C, sheet, -0.5% in-plane uniaxial strain perpendicular to the shortest lattice vector / LDA (remark: doubtful: the k-mesh, or the interpolation on it, may be too coarse) / strain energy 0.399 meV per atom / uniaxial membrane stress (negative in compression) -1.366 N/m
Y₂Sc₂InN₅ (P1), P1 atomic arrangement with 63% mixed pairs / MS2 / theoretical electronic band gap 1.04 eV